Computed values

Formula	Space group	Method	Formation energy [eV/atom]
Fe$_{3}$Pd$_{4}$	I4/mmm, tetragonal	DFT (r2SCAN)	-0.13
Ce$_{2}$Mg$_{6}$Si$_{3}$	P$\bar{6}$2m, hexagonal	DFT (r2SCAN)	-0.33
Rb$_{16}$Hg$_{7}$TiF$_{32}$	P4/mmm, tetragonal	r2SCAN0	-2.54
RbCd$_{2}$Cl$_{5}$	Cmcm, orthorhombic	r2SCAN+rVV10	-1.66